DFT results

Hf(NH2)CpCl3 adsorbed on Hf/N-terminated HfN(100)
functional: rev-vdW-DF2
remark: this method missed its lab check
formation energy relative to Hf(s), CH4(g), HCl(g), NH3(g) and H2(g): -4.29 eV